Computed values

compound; symmetry; system; functional; remark; energy relative to the Cmcm ordering with 56% unlike pairs [meV/atom]
Ti₃Ag₃Au; Cmcm, #63; Cmcm ordered phase, 44% dissimilar pairs; r²SCAN; doubtful: it includes the strain energy of another functional's geometry; -7.548